{"compound": "Ag2GeTeO6", "space_group": "R3", "method": "MACE-MPA-0 (machine-learned potential)", "volume per atom [A^3/atom]": 13}
{"compound": "CaIrRuSi2", "space_group": "I-4m2", "system": "with the lattice vectors of CaIrRuGe2", "method": "DFT-PBEsol", "remark": "without LO-TO splitting", "top zone-centre optical mode [cm⁻¹]": 362}
{"compound": "HgP2", "space_group": "Pna2_1", "system": "uniaxially strained by +1.5% along [001], zero transverse strain", "method": "r2SCAN+D4+SOC", "strain energy [meV atom⁻¹]": 1.577, "tension-positive uniaxial stress [GPa]": 1.482}
{"compound": "Pb2CdS3", "space_group": "Immm", "method": "DFT-PBEsol", "frequency of the lowest Γ-point optical mode (negative values denote imaginary frequencies) [cm⁻¹]": -28.90}
{"compound": "TaCu2In", "space_group": "Fm-3m", "method": "DFT-PBEsol", "mean density of states in a window of roughly ±0.2 eV centred on EF [states/eV per atom]": 0.486, "average Fermi velocity [10⁵ m/s]": 3.608}
{"compound": "CsCl-type barium telluride", "method": "r2SCAN+D3(BJ)", "theoretical bandgap energy [eV]": 1.1}
{"compound": "LaZr2Ga2", "space_group": "I4/mmm", "method": "MS-PBEl", "mean density of states in a window of roughly ±0.2 eV centred on EF [states/eV per atom]": 1.163}
{"compound": "NbMoN", "space_group": "P4/nmm", "method": "r2SCAN+SOC", "volume per atom [A^3/atom]": 12}
{"compound": "Ti4Ta4SiGe3", "space_group": "Amm2", "method": "DFT (LDA)", "theoretical bandgap energy [eV]": 0.0}
{"compound": "HfTi2O", "space_group": "Cmmm", "method": "DFT-PBEsol", "K0 [GPa]": 162}
{"compound": "CsRb2Ir3S6", "space_group": "Cm", "system": "biaxially strained by -2% in the (001) plane", "method": "DFT-PBEsol", "strain energy [meV atom⁻¹]": 10.31, "mean biaxial stress (tension positive) [GPa]": -3.993}
{"compound": "CrWSb4", "space_group": "I422", "method": "MACE-MPA-0 (machine-learned potential)", "volume per atom [A^3/atom]": 21}
{"compound": "PbSi3C3Sn", "space_group": "Pm", "system": "+2% biaxial strain in the (001) plane, other dimensions held", "method": "DFT-HSE06", "mean density of states in a window of roughly ±0.2 eV centred on EF [states/eV per atom]": 0.236, "strain energy [meV atom⁻¹]": 10.63, "mean biaxial stress (tension positive) [GPa]": 5.191}
{"compound": "tungsten disilicide", "space_group": "P6_422", "system": "with the lattice vectors of MnSi2", "method": "PBEsol+SOC", "theoretical bandgap energy [eV]": 0.0, "measured": "WSi2 (hexagonal, P6222): band gap 0.4 eV (film, resistivity vs temperature)"}
{"compound": "IrPtNi2Si2", "space_group": "P4mm", "method": "DFT-HSE06", "volume per atom [A^3/atom]": 12}
{"compound": "Nb6Al2InC3", "space_group": "Cm", "method": "DFT-r2SCAN", "mean density of states in a window of roughly ±0.4 eV centred on EF [states/eV per atom]": 0.352, "highest Γ-point phonon frequency of the simulation cell [cm⁻¹]": 640.8, "Nb2InC–Nb2AlC mixing energy (R3m endmembers as reference) [meV atom⁻¹]": 10.71}
{"compound": "Bi2TeS3", "space_group": "P1", "method": "DFT-r2SCAN", "electron effective mass m* [m0]": 0.40}
{"compound": "La4SeS3F4", "space_group": "Fmm2", "method": "r2SCAN+D3(BJ)", "remark": "doubtful: it includes the strain energy of another functional's geometry", "formation energy [eV/atom]": -3.4}
{"compound": "HfFe5", "space_group": "F-43m", "method": "DFT-r2SCAN", "frequency of the lowest Γ-point optical mode (negative values denote imaginary frequencies) [cm⁻¹]": 162.9}
{"compound": "CSi3", "space_group": "P2/m", "method": "GFN1-xTB (tight binding)", "remark": "doubtful: it relaxed to a cell whose proportions differ from the given one's by over 8%", "volume per atom [A^3/atom]": 15}
{"compound": "MgAs2O6", "space_group": "C2/m", "system": "with the lattice vectors of MgV2O6", "method": "N12", "average high-frequency dielectric constant": 3.469, "n_avg (long-wavelength limit, mean over directions)": 1.862}
{"compound": "Mo3AlNi2", "space_group": "P3m1", "method": "HISS", "mean density of states in a window of roughly ±0.2 eV centred on EF [states/eV per atom]": 0.484}
{"compound": "LaPdAl4Ge2", "space_group": "R-3m", "method": "optPBE-vdW", "volume per atom [A^3/atom]": 21}
{"compound": "Sc4AuZn3", "space_group": "P4/mmm", "method": "DFT-r2SCAN", "mean density of states in a window of roughly ±0.2 eV centred on EF [states/eV per atom]": 0.583}